Simulation summary

- the reaction Ti(NH2)Br4* → Ti(NH)Br4* + H* on N/Ti-terminated TiN(100): optB88-vdW//rev-vdW-DF2 (remark: this method puts whole depositions too far uphill) reaction energy at infinite separation of the adsorbed species 0.72 eV
- CH3C_ads → CH3_ads + C_ads step on Si-terminated TiSi2(111) with the C54 structure: RPBE//rev-vdW-DF2 (remark: not checked against measurements; the surface itself rearranges) reaction energy at infinite separation of the adsorbed species -0.04 eV
- low quartz (SiO2), Al interstitial defect: DFT (r2SCAN) aluminum Bader net charge at a total defect charge of +3 2.60 e, aluminum Bader net charge at a total defect charge of +1 2.59 e, aluminum Bader net charge at a total defect charge of -1 2.34 e
- monoclinic HfO2, As-for-O substitution, charge 0, spin 1/2, on the O site with 3 Hf at a mean 2.08 Å, about C1 symmetry, nucleus: O with 3 Hf at 2.06 to 2.14 Å, 3.14 Å from the atom with the most spin: r²SCAN on HSE06 geometries (remark: this charge is never the stable one; in a test radical the isotropic part was over 25% off the all-electron value) isotropic hyperfine parameter a for ¹⁷O -12.1 MHz, ¹⁷O dipolar hyperfine coupling T (A∥ = a_iso + 2T) -3.59 MHz